Q: What does PET-OMAD-S (machine-learned potential) give for NaAgSc2Te4 (P4/mmm)?
A: The formation energy per atom is -0.84 eV per atom.